Calculated properties

| Crystal | Case | Theory | Remark | Bond cleavage energy at 0 K [eV] |
|---|---|---|---|---|
| the gas-phase dissociation isoprene → CH2CHC(CH2)2 + H | parent molecule: 2-methyl-1,3-butadiene | ωB97M-V//ωB97X-D3(BJ) | not checked against measurements | 3.82 |
| removal of one fluorine atom from an isolated TaH2F3 molecule to leave TaH2F2 | - | CCSD(T)//ωB97X-D3(BJ) | not checked against measurements | 5.77 |
| gas-phase dissociation MgH(vinyl) → Mg(vinyl) + H | - | CCSD(T)//ωB97X-D3(BJ) | not checked against measurements | 2.99 |
| gas-phase dissociation CdMe → Cd + CH3 | - | r²SCAN-D4//ωB97X-D3(BJ) | not checked against measurements | 0.43 |
| removal of one iodine atom from an isolated InClI molecule to leave InCl | - | r²SCAN-D4//ωB97X-D3(BJ) | not checked against measurements | 1.04 |
| removal of CO from gaseous Co(CO)2(NO)(PH3) to leave Co(CO)(NO)(PH3) | - | ωB97M-V//ωB97X-D3(BJ) | not checked against measurements; spin-contaminated | 1.21 |
| the gas-phase dissociation Ru(chd)(CO)3 → Ru(chd)(CO)2 + CO | chd: 1,3-cyclohexadiene | PBE0-D3(BJ)//ωB97X-D3(BJ) | not checked against measurements | 1.82 |
| gas-phase dissociation InCl3(thf) → InCl2(thf) + Cl | thf: tetrahydrofuran | ωB97M-V//ωB97X-D3(BJ) | not checked against measurements | 4.01 |
| gas-phase dissociation TiF3(NMe2) → TiF3 + NMe2 | - | PBE0-D3(BJ)//ωB97X-D3(BJ) | not checked against measurements | 3.08 |
| gas-phase dissociation CuCp(py) → Cu(py) + Cp | py: pyridine | ωB97M-V//ωB97X-D3(BJ) | not checked against measurements | 3.33 |
| the gas-phase dissociation Ir(hfac)(C2H4) → Ir(C2H4) + hfac | hfac: hexafluoroacetylacetonato | r²SCAN-D4//ωB97X-D3(BJ) | not checked against measurements | 4.12 |
| gas-phase dissociation Ga(NEt2)2 → Ga(NEt2) + NEt2 | - | PBE0-D3(BJ)//ωB97X-D3(BJ) | not checked against measurements | 0.98 |